First-principles data

- In3P2Sb in P3m1, neutral Sb vacancy, 24-atom cell: DFT-PBEsol average outward movement of the atoms coordinating the defect site -0.247 angstrom, maximum host-atom displacement Δr_max 0.487 angstrom